{"formula": "intermetallic Sr3In4Pb", "sg": "Cmcm", "case": "hole transport", "xc": "r2SCAN + spin-orbit coupling", "remark": "The undoped crystal's own electrons and holes change the coefficient by 10 μV/K or more up to 10²⁰ per cm³ at 300 K, up to 10²¹ at 600 K and up to 10²¹ at 900 K, and the second set's often at heavier doping and lower temperature too. Those values hang on the overlap, and on giving electrons and holes the same relaxation time. r2SCAN can close a real gap. HSE06 gives these bands no gap", "highest power factor over relaxation time (300 K) [×10¹⁰ W/(m K² s)]": 1.2, "highest power factor over relaxation time (600 K) [×10¹⁰ W/(m K² s)]": 2.7, "highest power factor over relaxation time (900 K) [×10¹⁰ W/(m K² s)]": 3.8}
{"formula": "SbO(AsO4)", "sg": "P212121", "case": "at 300 K", "xc": "r²SCAN", "frequency below which heat is carried in 100 nm grains (50%) [cm-1]": 69, "frequency below which heat is carried in 100 nm grains (90%) [cm-1]": 170}
{"formula": "MgCd2Se2S", "sg": "Cmc21", "case": "at 300 K", "xc": "r2SCAN+rVV10", "lattice thermal conductivity [W/(m K)]": 4.1, "isotopically pure lattice thermal conductivity [W/(m K)]": 4.2, "lattice thermal conductivity in 100 nm grains [W/(m K)]": 2.0, "lattice thermal diffusivity [mm²/s]": 2.8, "isochoric heat capacity [MJ/(m³ K)]": 1.47, "heat capacity weighted anharmonic linewidth percent of frequency": 1.8}
{"formula": "Mg2ZnN2", "sg": "C2/m", "xc": "r²SCAN", "highest polar longitudinal frequency [cm-1]": 731}
{"formula": "zinc oxide (ZnO)", "sg": "R3m", "case": "at 300 K", "xc": "r²SCAN", "lattice thermal conductivity within one 100 nm grain (a) [W/(m K)]": 19, "lattice thermal conductivity within one 100 nm grain (b) [W/(m K)]": 19, "lattice thermal conductivity within one 100 nm grain (c) [W/(m K)]": 18}
{"formula": "calcium tin telluride (CaSn4Te5)", "sg": "I4/mmm", "case": "hole transport", "xc": "r2SCAN + spin-orbit coupling", "remark": "The undoped crystal's own electrons and holes change the coefficient by 10 μV/K or more up to 10¹⁹ per cm³ at 600 K and up to 10¹⁹ at 900 K, and the second set's often at heavier doping and lower temperature too. Those values hang on the gap, and on giving electrons and holes the same relaxation time. r2SCAN usually makes a gap too narrow. HSE06 gives these bands a gap of 0.32 eV", "highest power factor over relaxation time (with a coefficient of at least 100 microvolt per K, 300 K) [×10¹⁰ W/(m K² s)]": 5.5, "highest power factor over relaxation time (with a coefficient of at least 100 microvolt per K, 600 K) [×10¹⁰ W/(m K² s)]": 42}
{"formula": "calcium aluminum telluride (CaAl4Te7)", "sg": "Pmn21", "case": "at 600 K", "xc": "r2SCAN+rVV10", "frequency below which heat is carried (50%) [cm-1]": 25, "frequency below which heat is carried (90%) [cm-1]": 83}
{"formula": "WSe2", "sg": "P-6m2", "xc": "r2SCAN + spin-orbit coupling", "remark": "The undoped crystal's own electrons and holes change the coefficient by 10 μV/K or more up to 10¹⁸ per cm³ at 900 K, and the second set's often at heavier doping and lower temperature too. Those values hang on the gap, and on giving electrons and holes the same relaxation time. r2SCAN usually makes a gap too narrow. HSE06 gives these bands a gap of 1.46 eV", "undoped Seebeck coefficient (600 K) [μV/K]": -190, "undoped Seebeck coefficient (900 K) [μV/K]": -116}
{"formula": "LiNdGe", "sg": "P-62m", "case": "holes", "xc": "r2SCAN + spin-orbit coupling", "remark": "The undoped crystal's own electrons and holes change the coefficient by 10 μV/K or more up to 10²⁰ per cm³ at 300 K, up to 10²⁰ at 600 K and up to 10²¹ at 900 K, and the second set's often at heavier doping and lower temperature too. Those values, of which some even have their sign reversed, hang on the overlap, and on giving electrons and holes the same relaxation time. r2SCAN can close a real gap. In the DFT code and without spin-orbit coupling, HSE06 gives these bands no gap", "Seebeck coefficient at 300 K (doping 1e+18 per cm³) [μV/K]": -50, "Seebeck coefficient at 300 K (doping 1e+19 per cm³) [μV/K]": -17, "Seebeck coefficient at 300 K (doping 1e+20 per cm³) [μV/K]": 95, "Seebeck coefficient at 300 K (doping 1e+21 per cm³) [μV/K]": 60}
{"formula": "Cu2ZnSiSe2S2", "sg": "C2", "xc": "r2SCAN + spin-orbit coupling", "undoped Seebeck coefficient (900 K) [μV/K]": -484}
{"formula": "P2TeO7", "sg": "P-1", "case": "at 300 K", "xc": "r2SCAN+rVV10", "frequency below which heat is carried in 100 nm grains (50%) [cm-1]": 64, "frequency below which heat is carried in 100 nm grains (90%) [cm-1]": 279}
{"formula": "TiSe5", "sg": "Cmcm", "xc": "r2SCAN+rVV10", "highest mode slope [cm-1/GPa]": 3.1, "highest mode Gruneisen parameter": 0.23, "least Gruneisen parameter of modes from 50 cm-1": -0.04, "bulk modulus [GPa]": 26}
{"formula": "YIn3S6", "sg": "P21/m", "xc": "HSE", "electronic permittivity": 7.21, "refractive index": 2.69, "birefringence": 0.111, "reflectance below the gap": 0.209, "electronic polarisability [Å³ per formula unit]": 35.0}
{"formula": "MgCdSn2P4", "sg": "I-4", "xc": "HSE06 + spin-orbit coupling", "undoped Seebeck coefficient (a, 900 K) [μV/K]": -557, "undoped Seebeck coefficient (c, 900 K) [μV/K]": -489}
{"formula": "barium calcium zinc phosphide (BaCaZnP2)", "sg": "Cmc21", "xc": "r2SCAN+rVV10 and r2SCAN", "elastic constant (C11) [GPa]": 120, "elastic constant (C12) [GPa]": 41.5, "elastic constant (C13) [GPa]": 27.9, "elastic constant (C22) [GPa]": 104, "elastic constant (C23) [GPa]": 35.8, "elastic constant (C33) [GPa]": 70.5}
{"formula": "zirconium rhodium phosphide (ZrRhP)", "sg": "Pnma", "xc": "r2SCAN + spin-orbit coupling", "remark": "The undoped crystal's own electrons and holes change the coefficient by 10 μV/K or more up to 10²¹ per cm³ at 300 K, up to 10²¹ at 600 K and up to 10²¹ at 900 K, and the second set's often at heavier doping and lower temperature too. Those values, of which some even have their sign reversed, hang on the overlap, and on giving electrons and holes the same relaxation time. r2SCAN can close a real gap. HSE06 gives these bands no gap", "undoped Seebeck coefficient (c, 300 K) [μV/K]": 8, "undoped Seebeck coefficient (c, 600 K) [μV/K]": -14, "undoped Seebeck coefficient (c, 900 K) [μV/K]": -27}